Computed values

crystal & space group & case & theory & density of electronic states g(E) within roughly 0.4 eV on either side of the Fermi level [states/eV per atom] \\
\hline
Ti2CrZn & P4/mmm & Ta substituting for Ti, 1 in 16 & PBEsol & 0.992 \\
IrCuZn6 & Pmm2 & Au substituting for Cu, 1 in 4 & BEEF-vdW & 0.295 \\